Simulation summary

Compound & Space group & Functional & Result \\
\hline
Co$_2$PdPt$_4$Cu & P4mm & DFT (r2SCAN) & average partial charge on cobalt by Bader partitioning 0.62 e; average partial charge on palladium by Bader partitioning 0.10 e; average partial charge on platinum by Bader partitioning -0.43 e; average partial charge on copper by Bader partitioning 0.39 e \\
Sc$_3$Ru$_2$RhAl$_3$ & P-62m & DFT (r2SCAN) & average partial charge on scandium by Bader partitioning 1.56 e; average partial charge on ruthenium by Bader partitioning -2.75 e; average partial charge on rhodium by Bader partitioning -3.47 e; average partial charge on aluminum by Bader partitioning 1.43 e \\
VNi14Ge & P4/mmm & DFT (r2SCAN) & average partial charge on vanadium by Bader partitioning 1.13 e; average partial charge on nickel by Bader partitioning -0.10 e; average partial charge on germanium by Bader partitioning 0.21 e \\
CoPaON & P4/mmm & DFT (r2SCAN) & average partial charge on cobalt by Bader partitioning 0.77 e; average partial charge on protactinium by Bader partitioning 2.26 e; average partial charge on oxygen by Bader partitioning -1.31 e; average partial charge on nitrogen by Bader partitioning -1.72 e \\
Sr$_2$PdSi & R3m & r2SCAN+rVV10 & average partial charge on strontium by Bader partitioning 0.99 e; average partial charge on palladium by Bader partitioning -1.24 e; average partial charge on silicon by Bader partitioning -0.73 e \\
MgMn2GaO6 & P1 & r2SCAN+U & average partial charge on magnesium by Bader partitioning 1.76 e; average partial charge on manganese by Bader partitioning 1.93 e; average partial charge on gallium by Bader partitioning 2.00 e; average partial charge on oxygen by Bader partitioning -1.27 e \\
LaSc5Al3 & P63/mcm & DFT (r2SCAN) & average partial charge on lanthanum by Bader partitioning 0.47 e; average partial charge on scandium by Bader partitioning 1.23 e; average partial charge on aluminum by Bader partitioning -2.20 e \\
CoRh$_6$Ga$_5$ & Immm & DFT (r2SCAN) & average partial charge on cobalt by Bader partitioning 0.46 e; average partial charge on rhodium by Bader partitioning -0.64 e; average partial charge on gallium by Bader partitioning 0.67 e \\
CsMnICl$_2$ & R-3m & r2SCAN+U+rVV10 & average partial charge on cesium by Bader partitioning 0.88 e; average partial charge on manganese by Bader partitioning 1.36 e; average partial charge on iodine by Bader partitioning -0.69 e; average partial charge on chlorine by Bader partitioning -0.78 e \\
NbW$_3$Mo$_2$ & Imma & DFT (r2SCAN) & average partial charge on niobium by Bader partitioning 0.74 e; average partial charge on tungsten by Bader partitioning -0.17 e; average partial charge on molybdenum by Bader partitioning -0.11 e \\
Y2NpO6 & Immm & r2SCAN+U & average partial charge on yttrium by Bader partitioning 2.27 e; average partial charge on neptunium by Bader partitioning 2.85 e; average partial charge on oxygen by Bader partitioning -1.23 e \\
La$_4$CuAl$_3$ & P4/mmm & DFT (r2SCAN) & average partial charge on lanthanum by Bader partitioning 1.10 e; average partial charge on copper by Bader partitioning -1.11 e; average partial charge on aluminum by Bader partitioning -1.10 e \\
Hf$_3$V$_3$N & Fd-3m & DFT (r2SCAN) & average partial charge on hafnium by Bader partitioning 1.10 e; average partial charge on vanadium by Bader partitioning -0.45 e; average partial charge on nitrogen by Bader partitioning -1.97 e \\
Na$_2$TlScI$_6$ & R3 & r2SCAN+rVV10 & average partial charge on sodium by Bader partitioning 0.87 e; average partial charge on thallium by Bader partitioning 0.60 e; average partial charge on scandium by Bader partitioning 1.82 e; average partial charge on iodine by Bader partitioning -0.69 e \\
Pd$_9$Au$_2$Sn & P4/mmm & DFT (r2SCAN) & average partial charge on palladium by Bader partitioning -0.07 e; average partial charge on gold by Bader partitioning -0.17 e; average partial charge on tin by Bader partitioning 0.93 e \\
Pd$_2$AgBi$_2$ & Immm & DFT (r2SCAN) & average partial charge on palladium by Bader partitioning -0.39 e; average partial charge on silver by Bader partitioning 0.00 e; average partial charge on bismuth by Bader partitioning 0.39 e \\